When SrLaAg2 [Amm2] is calculated with r²SCAN, the width of hyperbolic range is 0.00 eV and the mean interband ε2 from 800 to 2500 nm is 37.
We ran r²SCAN on tetragonal strontium platinum silver nitride (Sr2PtAgN) [P4/mmm] and found that its colour CIELAB (L*) is 71, its colour CIELAB (a*) is 0.00, its colour CIELAB (b*) is -2 and its colour CIELAB (C*) is 2.
We ran r²SCAN+rVV10 on monoclinic C12H18CuN4O4 [P21] and found that its formation energy is -0.30 eV per atom.
We ran r²SCAN on tetragonal sodium dysprosium copper fluoride (NaDyCu2F8) [I422] and found that its hole mass (in the ab plane) is 21 m_e.
We ran r²SCAN+rVV10 shifted to the HSE06 gap on triclinic C7H11ClN2O2S [P-1] and found that its onset of direct absorption at 1 per μm is 4.34 eV, its theoretical onset above band gap is 0.03 eV, its onset of direct absorption at 10 per μm is 4.39 eV, its direct absorption at 589 nm is 0.00 per μm and its efficiency of an ideal solar cell 0.5 μm thick by direct absorption is 0.0 %.
When rhombohedral Ca-La-Zn compound Ca2LaZn9 [R-3m] is calculated with r²SCAN, the quadrupole coupling size (La) is 30.3 MHz and the highest NQR line (La) is 6.49 MHz.
We ran r²SCAN+rVV10 shifted to the HSE06 gap on monoclinic zinc beryllium chloride (Zn2BeCl6) [C2/c] and found that its refractive index at 589 nm (at 53° from c) is 1.72, its refractive index at 589 nm (along b) is 1.74 and its refractive index at 589 nm (at 28° from a) is 1.75.
When tetragonal francium tantalum nitride (FrTaN2) [I-42d] is calculated with r²SCAN shifted to the HSE06 gap, the onset of direct absorption at 1 per μm is 3.13 eV, the theoretical onset above band gap is 0.01 eV, the onset of direct absorption at 10 per μm is 3.36 eV, the direct absorption at 589 nm is 0.00 per μm and the efficiency of an ideal solar cell 0.5 μm thick by direct absorption is 3.1 %.
We ran r²SCAN on Cu8Ag [I4/mmm] and found that its absorption of a small sphere in water (400 to 700 nm) is 28 μm²/μm³ and its absorption of a small sphere in water (700 to 1350 nm) is 1.1 μm²/μm³.
When rhombohedral mercury indium sulfide (Hg3In2S6) [R3] is calculated with r²SCAN+rVV10, the energy above hull is 66 meV/atom, the cohesive energy is 2.80 eV/atom, the density is 6.01 g/cm³ and the formation energy with spin-orbit coupling is -0.444 eV/atom.
We ran r²SCAN on monoclinic Nb-Pd-Au compound NbPd4Au [C2/m] and found that its states at the Fermi level is 0.77 per eV per atom.
We ran r²SCAN on CuZnO(AsO4) [Pnnm] and found that its nearest neighbours (As–O) is 1.66 Å, its nearest neighbours (Cu–O) is 1.81 Å and its nearest neighbours (Zn–O) is 1.93 Å.
We ran r²SCAN on tetragonal Hf-Nb-Mn-Fe compound HfNbMnFe [P4mm] and found that its log moment slope with log volume is 3.49 and its hydrostatic bulk modulus is 185 GPa.
We ran r²SCAN on rhombohedral La-Zn-Al compound La4ZnAl2 [R-3m] and found that its quadrupole coupling size (Al) is 0.158 MHz and its highest NQR line (Al) is 0.047 MHz.
We ran r²SCAN+rVV10 on tetragonal Ba3InSe4Cl [I4/mcm] and found that its electrons per atom (filled shells, Ba 5p) is 6.0, its band centre from the valence band top (filled shells, Ba 5p) is -12.34 eV, its electrons per atom (filled shells, In 5s) is 1.0, its band centre from the valence band top (filled shells, In 5s) is -6.00 eV, its electrons per atom (filled shells, In 5p) is 1.7 and its electrons per atom (filled shells, Se 4p) is 5.1.
When monoclinic Pd-Au-Sn compound PdAuSn4 [P21/c] is calculated with r²SCAN, the width of hyperbolic range is 0.00 eV and the mean interband ε2 from 800 to 2500 nm is 54.
We ran r²SCAN on hexagonal Ca-Sc-Mg compound CaScMg6 [P-6m2] and found that its mean Bader charge (Ca) is 1.18 e, its mean Bader charge (Sc) is 0.96 e and its mean Bader charge (Mg) is -0.36 e.
We ran r²SCAN on tetragonal scandium molybdenum oxide (Sc2MoO6) [P42/mnm] and found that its bulk modulus is 196 GPa.
We ran r²SCAN+rVV10 on tetragonal barium magnesium silver antimonide (Ba2MgAg3Sb4) [P-4m2] and found that its states at the Fermi level per eV per atom of its element (Ba 5d) is 0.054, its states at the Fermi level per eV per atom of its element (Ag 4d) is 0.025, its states at the Fermi level per eV per atom of its element (Sb 5s) is 0.021 and its states at the Fermi level per eV per atom of its element (Sb 5p) is 0.17.
We ran r²SCAN on rhombohedral V-Mo compound V7Mo [R-3m] and found that its mean Bader charge (V) is 0.14 e and its mean Bader charge (Mo) is -1.00 e.
When monoclinic rubidium manganese fluoride (RbMnF4) [P21/c] is calculated with r²SCAN+U, the magnetisation is 0.51 T.
When Rh3Pt3Zn2 [Pmmm] is calculated with r²SCAN, the colour CIELAB (L*) is 89, the colour CIELAB (a*) is -1, the colour CIELAB (b*) is 9 and the colour CIELAB (C*) is 9.
When monoclinic CuCo(PO4)2 [P21/m] is calculated with r²SCAN+U, the electron density of states mass is 4.4 m_e, the effective density of conduction states at 300 K is 2.3e+20 per cm³, the distance to the next conduction band of its spin is 0.39 eV, the hole mass is 6.2 m_e, the hole density of states mass is 8.9 m_e and the effective density of valence states at 300 K is 6.6e+20 per cm³.
When orthorhombic lead yttrium copper selenide (PbYCuSe3) [Cmcm] is calculated with r²SCAN, the electrons per atom (filled shells, Pb 6s) is 2.0, the band centre from the valence band top (filled shells, Pb 6s) is -7.80 eV, the electrons per atom (filled shells, Pb 6p) is 1.5, the electrons per atom (filled shells, Y 4d) is 1.9, the electrons per atom (filled shells, Cu 3d) is 9.7 and the band centre from the valence band top (filled shells, Cu 3d) is -1.87 eV.